Calculated properties

1. gaseous SiFCl2, name: dichlorofluorosilyl radical: PBE0-D3(BJ)//ωB97X-D3(BJ) (remark: this method's mean absolute error is over its lab check's limit) adiabatic electron affinity 2.68 eV
2. gaseous StBu, name: tert-butanethiyl radical: B2GP-PLYP-D3(BJ)//ωB97X-D3(BJ) adiabatic electron affinity 1.97 eV
3. gaseous Ni(C2H4)(CO), name: carbonyl(ethylene)nickel: ωB97M-V//ωB97X-D3(BJ) (remark: not checked against measurements; the double hybrid and the other functionals disagree) adiabatic electron affinity 0.36 eV, anion VDE 0.61 eV
4. gaseous MoI, name: molybdenum monoiodide: r2SCAN-D4//ωB97X-D3(BJ) (remark: not checked against measurements) adiabatic electron affinity 1.45 eV
5. gaseous Ru(PhEt)(dmbd), name: (2,3-dimethylbutadiene)(ethylbenzene)ruthenium: ωB97M-V//ωB97X-D3(BJ) (remark: not checked against measurements; the ion is at best metastable) adiabatic electron affinity -0.65 eV, anion VDE 0.21 eV
6. gaseous Si(vinyl)F3, name: trifluoro(vinyl)silane: ωB97M-V//ωB97X-D3(BJ) (remark: not checked against measurements; the ion is at best metastable; a dipole-bound anion wouldn't show in this basis) adiabatic electron affinity -0.11 eV
7. gaseous InMe(AsH3), name: (arsine)(methyl)indium: r2SCAN-D4//ωB97X-D3(BJ) (remark: not checked against measurements; more diffuse functions might bind the anion more) adiabatic electron affinity 0.35 eV, anion VDE 0.40 eV
8. gaseous Cr(CO)6, name: hexacarbonylchromium: B2GP-PLYP-D3(BJ)//ωB97X-D3(BJ) (remark: not checked against measurements; spin-contaminated) adiabatic electron affinity 0.13 eV, anion VDE 1.37 eV